Calculated properties

r2SCAN gives the (010) facet of nickel monogermanide [C2/m] (NiGe-terminated, with NiGe beneath) a tensile surface stress averaged over directions of 2.4 N/m.
r2SCAN gives the (100) facet of Co3Ga [Pmmn] (Co3Ga-terminated, with Co3Ga beneath) a tensile surface stress averaged over directions of 3.0 N/m.
r2SCAN gives the (110) facet of ReAl12 [Im-3] (terminated by a half-occupied layer of Al, with 2 Al and 2 Al beneath) a tensile surface stress averaged over directions of 0.5 N/m.
r2SCAN predicts that the (0001) facet of Sr6Pd2Au [P-31m] (terminated by a half-occupied layer of Au, with 3 Sr beneath) has a tensile surface stress averaged over directions of -0.2 N/m.
r2SCAN predicts that the (10-10) facet of MnBe2 [P63/mmc] (terminated by a half-occupied layer of Be, with 2 Be and Mn2Be beneath) has a tensile surface stress averaged over directions of 0.6 N/m.
r2SCAN gives the (001) facet of Mn2Ni4GaAl [P4/mmm] (terminated by a half-occupied layer of MnGa, with 2 Ni beneath) a tensile surface stress averaged over directions of 2.2 N/m.
r2SCAN gives the (100) facet of CuPtPSe2 [Cmc21] (CuPtPSe2-terminated, with CuPtPSe2 beneath) a tensile surface stress averaged over directions of 0.1 N/m.
r2SCAN predicts that the (011) facet of AgTaS3 [Cmcm] (S-terminated, with S beneath) has a tensile surface stress averaged over directions of 1.6 N/m.
r2SCAN predicts that the (0001) facet of Mg3Ta6O11 [P-3m1] (terminated by a half-occupied layer of Mg, with Mg and 3 O beneath) has a tensile surface stress averaged over directions of -1.3 N/m.
r2SCAN gives the (001) facet of ErTiSi [P4/nmm] (Er-terminated, with Si beneath) a tensile surface stress averaged over directions of 1.4 N/m.
r2SCAN predicts that the (100) facet of CsCl-type TaW (terminated by a half-occupied layer of Ta, with W beneath) has a tensile surface stress averaged over directions of 2.7 N/m.
r2SCAN predicts that the (001) facet of EuSn [Cmcm] (EuSn-terminated, with EuSn beneath) has a tensile surface stress averaged over directions of 1.3 N/m.
r2SCAN gives the (10-11) facet of SrRh2O6 [P-31m] (terminated by 2 O, with Rh beneath) a tensile surface stress averaged over directions of 0.7 N/m.
r2SCAN gives the (100) facet of YCr2SiC [Cmcm] (YCr2SiC-terminated, with YCr2SiC beneath) a tensile surface stress averaged over directions of 0.2 N/m.
r2SCAN predicts that the (130) facet of Sc4SiS2 [Cmcm] (ScSi-terminated, with 2 Sc beneath) has a tensile surface stress averaged over directions of 1.4 N/m.
r2SCAN gives the (010) facet of LaSiP3 [P21/c] (P-terminated, with La beneath) a tensile surface stress averaged over directions of 0.3 N/m.
r2SCAN predicts that the (100) facet of Hf2GaSb3 [P-4m2] (terminated by a half-occupied layer of HfGaSb, with HfSb2 beneath) has a tensile surface stress averaged over directions of 0.5 N/m.
r2SCAN gives the (100) facet of TmNiGa4 [Cmcm] (TmNiGa4-terminated, with TmNiGa4 beneath) a tensile surface stress averaged over directions of 2.5 N/m.
r2SCAN predicts that the (10-11) facet of Ti8C5 [R-3m] (terminated by a half-occupied layer of C, with 4 Ti beneath) has a tensile surface stress averaged over directions of 0.4 N/m.
r2SCAN predicts that the (100) facet of Ag4OF2 [C2/m] (terminated by a half-occupied layer of F, with 2 Ag beneath) has a tensile surface stress averaged over directions of -0.6 N/m.
r2SCAN gives the (001) facet of K2Ni3S4 [Fddd] (K-terminated, with 2 S beneath) a tensile surface stress averaged over directions of 0.2 N/m.
r2SCAN predicts that the (111) facet of L12 scandium trialuminide (ScAl3-terminated, with ScAl3 beneath) has a tensile surface stress averaged over directions of 1.4 N/m.
r²SCAN+rVV10 gives the (001) surface of AgGaTe2 [P-4m2] (ending in half a plane of Ag over Te) a tensile surface stress averaged over directions of -0.1 N/m.
r²SCAN+rVV10 gives the (100) facet of RbGdTe4 [P4/nbm] (terminated by 2 Te, with RbGd beneath) a tensile surface stress averaged over directions of 0.7 N/m.
r2SCAN gives the (101) surface of TaMoN [P4/nmm] (ending in MoN over Ta) a tensile surface stress averaged over directions of 2.0 N/m.
r2SCAN gives the (0001) surface of D019 Fe3Ga [P63/mmc] (ending in Fe3Ga over Fe3Ga) a tensile surface stress averaged over directions of 2.1 N/m.
r2SCAN gives the (110) facet of half-Heusler MnNiSb (MnNiSb-terminated, with MnNiSb beneath) a tensile surface stress averaged over directions of 1.1 N/m.
r2SCAN predicts that the (130) facet of Ba2InGaO5 [Imma] (terminated by a half-occupied layer of Ga, with O beneath) has a tensile surface stress averaged over directions of 0.2 N/m.
r2SCAN predicts that the (10-11) facet of Dy2AuAl6Si4 [R-3m] (Dy-terminated, with Al beneath) has a tensile surface stress averaged over directions of 0.5 N/m.
r2SCAN predicts that the (100) facet of PrNi4Cd [F-43m] (terminated by a half-occupied layer of Pr, with 2 Ni beneath) has a tensile surface stress averaged over directions of 2.5 N/m.
r2SCAN predicts that the (10-11) surface of alpha-MoB2 [P6/mmm] (ending in B over Mo) has a tensile surface stress averaged over directions of 5.1 N/m.
r2SCAN predicts that the (103) surface of NiPt2 [I4/mmm] (ending in NiPt2 over NiPt2) has a tensile surface stress averaged over directions of 3.4 N/m.